(100) Cu2As surface (P4/nmm), slab thickness = 5.6 Å; r²SCAN; average nearest-neighbor distance 2.365 Å; geometric slab thickness excluding atomic radii 4.298 Å; minimum interatomic distance 2.321 Å
(11-20) trigonal lithium metaniobate surface, slab thickness = 5.2 Å; PBE; average nearest-neighbor distance 1.857 Å; geometric slab thickness excluding atomic radii 4.843 Å; minimum interatomic distance 1.789 Å